Computed values

r2SCAN gives tetragonal CuAlCl$_{4}$ (cuprous aluminum chloride) (I-4, no. 82) (remark: without LO-TO splitting) a highest-frequency Γ mode without LO–TO splitting of 476 cm^-1.